Compound, Case, Method, Remark, Result
polar Pca2_1 Hf0.5Zr0.5O2(111) slab between the (0001) faces of two ruthenium electrodes shorted together, "6 cation planes thick, ordered alloy, hcp Ru strained to fit the film, abrupt single-domain model, polarization counted from cubic fluorite, with Mo in place of all the outermost cations and 1 O added for each outermost cation at its top interface", r²SCAN+rVV10, not checked against measurements, ΔE (P_up state minus P_down state) -0.77 J/m2; first-order estimate of the voltage applied to the top electrode for equal stability of both polarities 1.13 V
short-circuited TiN(111)/Pca2_1-Hf0.5Zr0.5O2(001)/TiN(111) heterostructure with each electrode terminated by its Ti plane, "8 cation planes thick, ordered alloy, rock-salt TiN strained to fit the film, abrupt single-domain model, polarization counted from cubic fluorite, with Sc in place of all the outermost cations and 1/2 O removed for each outermost cation at its top interface", PBEsol with a finer k-mesh on r²SCAN+rVV10 geometries, not checked against measurements, ΔE (P_up state minus P_down state) -0.49 J/m2
"w-Al0.67Sc0.33N(0001) capacitor (Mo(110) electrodes, shorted, V = 0)", "8 cation planes thick, ordered alloy with zigzag chains of the rarer cation, bcc Mo strained to fit the film, abrupt single-domain model, with Sc in place of all the outermost cations at its top interface", LDA on r²SCAN+rVV10 geometries, not checked against measurements, ΔE (P_up state minus P_down state) 0.28 J/m2
a shorted capacitor of tetragonal (P4mm) PbZr0.5Ti0.5O3 (001) between Ni-ended NiAl(001) electrodes, "16 cation planes thick, ending in (Zr,Ti)O2 below and PbO above, ordered alloy, CsCl-type NiAl strained to fit the film, abrupt single-domain model", PBEsol with a finer k-mesh on r²SCAN+rVV10 geometries, not checked against measurements, ΔE (P_up state minus P_down state) -0.57 J/m2
wurtzite Al0.67Sc0.33N(0001) film sandwiched between Ti-terminated TiN(111) electrodes under short-circuit conditions, "8 cation planes thick, ordered alloy with zigzag chains of the rarer cation, rock-salt TiN strained to fit the film, abrupt single-domain model, with 1 N removed and 1 O added for each outermost cation at its top interface", LDA on r²SCAN+rVV10 geometries, not checked against measurements; the electrode is strained by up to 5.6%, ΔE (P_up state minus P_down state) -1.13 J/m2